Simulation summary

[rev-vdW-DF2] bare CoSi2(111), ending in a Si-Co-Si trilayer, ordered monolayer of the amine C18H39N (R-NH2 → RNH2*, R = octadecyl), grafting density 5.47 molecules/nm², 2 per simulation cell (remark: not every molecule is bonded to the surface): number of gauche defects in the chains = 0 per cell, average number of bonds between adsorbate and surface, Nb = 0.5 per molecule, N(molecule)–Si(surface) bond length = 1.97 Å
[rev-vdW-DF2] clean Pt(111), ordered monolayer of the phosphonic acid C12H27O3P (R-PO(OH)2 → RPO3H* + ½ H2, R = dodecyl), grafting density 5 molecules/nm², 1 per simulation cell (remark: includes a rearrangement of the surface): number of gauche defects in the chains = 0 per cell, average number of bonds between adsorbate and surface, Nb = 2 per molecule, avg. bond length, adsorbate O to substrate Pt = 2.17 Å
[rev-vdW-DF2] bare AlN(10-10), ordered monolayer of the thiol C10H5F17S (R-SH → RS* + H*, R = 1H,1H,2H,2H-perfluorodecyl, H* on a surface anion), 2.59 molecules per nm², 2 per cell (remark: a packing with broken molecules is lower, so the layer may not last): number of gauche defects in the chains = 1 per cell, average number of bonds between adsorbate and surface, Nb = 2 per molecule, avg. bond length, adsorbate S to substrate Al = 2.41 Å, F(molecule)–Al(surface) bond length = 2.16 Å
[rev-vdW-DF2] bare tetragonal SrTiO3(001), SrO-ended, ordered monolayer of the thiol C8H18S (R-SH → RS* + H*, R = octyl, H* on a surface anion), grafting density 3.3 molecules/nm², 1 per simulation cell: number of gauche defects in the chains = 0 per cell, average number of bonds between adsorbate and surface, Nb = 2 per molecule, avg. bond length, adsorbate S to substrate Sr = 3.01 Å